Simulation summary

gas-phase reaction Zr(NMe2)3(hfac) → Zr(NMe2)3 + hfac, hfac: hexafluoroacetylacetonato / PBE0-D3(BJ) (remark: not checked against measurements) / bond dissociation enthalpy, ΔH_298: 518.4 kJ mol⁻¹ / ΔS of reaction at T = 298 K and p = 1 bar: 213 J/(mol K)
gas-phase reaction Ni(CO)4 → Ni(CO)3 + CO / CCSD(T)//PBE0-D3(BJ) (remark: the program warned about an electronic state) / bond dissociation enthalpy, ΔH_298: 124.8 kJ mol⁻¹
the gas-phase reaction Ru(Me-amd)2(CO)2 → Ru(Me-amd)(CO)2 + Me-amd, Me-amd: N,N'-dimethylacetamidinato / CCSD(T)//PBE0-D3(BJ) (remark: not checked against measurements; the program warned about an electronic state) / bond dissociation enthalpy, ΔH_298: 335.3 kJ mol⁻¹
the gas-phase reaction Cr(CO)5(PH3) → Cr(CO)4(PH3) + CO / ωB97M(2)//PBE0-D3(BJ) (remark: this method missed its lab check) / bond dissociation enthalpy, ΔH_298: 189.7 kJ mol⁻¹
gas-phase reaction ZnCl(OSiH3) → Zn(OSiH3) + Cl / PBE0-D3(BJ) / bond dissociation enthalpy, ΔH_298: 428.6 kJ mol⁻¹ / ΔS of reaction at T = 298 K and p = 1 bar: 133 J/(mol K)
gas-phase reaction NbF4(SH) → NbF4 + SH / CCSD(T)//PBE0-D3(BJ) (remark: not checked against measurements) / bond dissociation enthalpy, ΔH_298: 268.3 kJ mol⁻¹
gas-phase reaction In(C5Me5) → In + C5Me5 / ωB97M-V//PBE0-D3(BJ) (remark: not checked against measurements; spin-orbit coupling is treated only roughly) / bond dissociation enthalpy, ΔH_298: 272.1 kJ mol⁻¹ / ΔGr at 298 K and 1 bar: 225 kJ mol⁻¹ / ΔGr at 500 K and 1 bar: 193 kJ mol⁻¹ / ΔGr at 700 K and 1 bar: 161 kJ mol⁻¹
the gas-phase reaction SiMe3(NiPr2) → SiMe3 + NiPr2 / ωB97M-V//PBE0-D3(BJ) (remark: not checked against measurements) / bond dissociation enthalpy, ΔH_298: 392.1 kJ mol⁻¹ / ΔGr at 298 K and 1 bar: 333 kJ mol⁻¹ / ΔGr at 500 K and 1 bar: 292 kJ mol⁻¹ / ΔGr at 700 K and 1 bar: 252 kJ mol⁻¹
the gas-phase reaction AsMe2I → AsMe2 + I / r²SCAN-D4//PBE0-D3(BJ) / bond dissociation enthalpy, ΔH_298: 217.9 kJ mol⁻¹
gas-phase reaction Si(vinyl)4 → Si(vinyl)3 + vinyl / ωB97M(2)//PBE0-D3(BJ) (remark: not checked against measurements) / bond dissociation enthalpy, ΔH_298: 410.6 kJ mol⁻¹
gas-phase reaction CoI2 → CoI + I / ωB97M-V//PBE0-D3(BJ) (remark: unsure, as CCSD(T) disagrees; spin-orbit coupling is treated only roughly) / bond dissociation enthalpy, ΔH_298: 261.8 kJ mol⁻¹ / ΔGr at 298 K and 1 bar: 226 kJ mol⁻¹ / ΔGr at 500 K and 1 bar: 199 kJ mol⁻¹ / ΔGr at 700 K and 1 bar: 173 kJ mol⁻¹
gas-phase reaction PtMe2(PMe3)2 → PtMe(PMe3)2 + Me / PBE0-D3(BJ) (remark: not checked against measurements) / bond dissociation enthalpy, ΔH_298: 274.9 kJ mol⁻¹ / ΔS of reaction at T = 298 K and p = 1 bar: 192 J/(mol K)
gas-phase reaction TiCp2Me2 → TiCpMe2 + Cp / CCSD(T)//PBE0-D3(BJ) (remark: not checked against measurements) / bond dissociation enthalpy, ΔH_298: 348.3 kJ mol⁻¹
gas-phase reaction Sc(triaz)3 → Sc(triaz)2 + triaz, triaz: 1,3-diisopropyltriazenido / ωB97M-V//PBE0-D3(BJ) (remark: not checked against measurements; the functionals disagree widely) / bond dissociation enthalpy, ΔH_298: 475.1 kJ mol⁻¹ / ΔGr at 298 K and 1 bar: 392 kJ mol⁻¹ / ΔGr at 500 K and 1 bar: 333 kJ mol⁻¹ / ΔGr at 700 K and 1 bar: 275 kJ mol⁻¹
gas-phase reaction W(O)H4 → W(O)H3 + H / ωB97M(2)//PBE0-D3(BJ) (remark: not checked against measurements) / bond dissociation enthalpy, ΔH_298: 272.8 kJ mol⁻¹
gas-phase reaction MgCp2(SMe2) → MgCp2 + Me2S / ωB97M(2)//PBE0-D3(BJ) (remark: not checked against measurements) / bond dissociation enthalpy, ΔH_298: 13.5 kJ mol⁻¹
gas-phase reaction AuMe(PEt3) → AuMe + PEt3 / r²SCAN-D4//PBE0-D3(BJ) (remark: this method missed its lab check) / bond dissociation enthalpy, ΔH_298: 205.2 kJ mol⁻¹
gas-phase reaction GeH3(NEtMe) → GeH2(NEtMe) + H / r²SCAN-D4//PBE0-D3(BJ) / bond dissociation enthalpy, ΔH_298: 312.8 kJ mol⁻¹
gas-phase reaction SiCl3(iPr-amd) → SiCl3 + iPr-amd, iPr-amd: N,N'-diisopropylacetamidinato / PBE0-D3(BJ) (remark: not checked against measurements) / bond dissociation enthalpy, ΔH_298: 401.5 kJ mol⁻¹ / ΔS of reaction at T = 298 K and p = 1 bar: 218 J/(mol K)
gas-phase reaction GaH2 → GaH + H / PBE0-D3(BJ) (remark: not checked against measurements) / bond dissociation enthalpy, ΔH_298: 168.3 kJ mol⁻¹ / ΔS of reaction at T = 298 K and p = 1 bar: 90 J/(mol K)
gas-phase reaction Mg(acac)2(NH2Me) → Mg(acac)2 + MeNH2, acac: acetylacetonato / ωB97M(2)//PBE0-D3(BJ) (remark: not checked against measurements) / bond dissociation enthalpy, ΔH_298: 62.9 kJ mol⁻¹
gas-phase reaction SnCl4(OMe2) → SnCl4 + Me2O / PBE0-D3(BJ) (remark: not checked against measurements) / bond dissociation enthalpy, ΔH_298: 31.2 kJ mol⁻¹ / ΔS of reaction at T = 298 K and p = 1 bar: 145 J/(mol K)
gas-phase reaction AlH3 → AlH2 + H / CCSD(T)//PBE0-D3(BJ) (remark: not checked against measurements) / bond dissociation enthalpy, ΔH_298: 354.6 kJ mol⁻¹
the gas-phase reaction Ga(CH2tBu)Cl2 → GaCl2 + CH2tBu / PBE0-D3(BJ) (remark: not checked against measurements) / bond dissociation enthalpy, ΔH_298: 296.6 kJ mol⁻¹ / ΔS of reaction at T = 298 K and p = 1 bar: 196 J/(mol K)
gas-phase reaction Hf(hmds)(OMe)3 → Hf(OMe)3 + hmds, hmds: bis(trimethylsilyl)amido / r²SCAN-D4//PBE0-D3(BJ) (remark: not checked against measurements) / bond dissociation enthalpy, ΔH_298: 440.4 kJ mol⁻¹
the gas-phase reaction MgCpH → MgCp + H / PBE0-D3(BJ) (remark: not checked against measurements) / bond dissociation enthalpy, ΔH_298: 280.7 kJ mol⁻¹ / ΔS of reaction at T = 298 K and p = 1 bar: 110 J/(mol K)
the gas-phase reaction GaFCl2 → GaCl2 + F / CCSD(T)//PBE0-D3(BJ) (remark: not checked against measurements) / bond dissociation enthalpy, ΔH_298: 509.8 kJ mol⁻¹
the gas-phase reaction YCp2I → YCp2 + I / ωB97M-V//PBE0-D3(BJ) (remark: not checked against measurements) / bond dissociation enthalpy, ΔH_298: 399.5 kJ mol⁻¹ / ΔGr at 298 K and 1 bar: 360 kJ mol⁻¹ / ΔGr at 500 K and 1 bar: 332 kJ mol⁻¹ / ΔGr at 700 K and 1 bar: 303 kJ mol⁻¹
the gas-phase reaction AlCpMe2 → AlCpMe + Me / PBE0-D3(BJ) (remark: not checked against measurements) / bond dissociation enthalpy, ΔH_298: 310.3 kJ mol⁻¹ / ΔS of reaction at T = 298 K and p = 1 bar: 149 J/(mol K)
gas-phase reaction HfCp(OiPr)3 → HfCp(OiPr)2 + OiPr / ωB97M-V//PBE0-D3(BJ) (remark: not checked against measurements) / bond dissociation enthalpy, ΔH_298: 475.4 kJ mol⁻¹ / ΔGr at 298 K and 1 bar: 415 kJ mol⁻¹ / ΔGr at 500 K and 1 bar: 372 kJ mol⁻¹ / ΔGr at 700 K and 1 bar: 329 kJ mol⁻¹
the gas-phase reaction In(SiMe3)Cl2 → InCl2 + SiMe3 / r²SCAN-D4//PBE0-D3(BJ) (remark: not checked against measurements) / bond dissociation enthalpy, ΔH_298: 253.8 kJ mol⁻¹
gas-phase reaction Fe(CO)4(OH2) → Fe(CO)4 + H2O / r²SCAN-D4//PBE0-D3(BJ) (remark: this method missed its lab check; a ground state's spin is unsure) / bond dissociation enthalpy, ΔH_298: 51.3 kJ mol⁻¹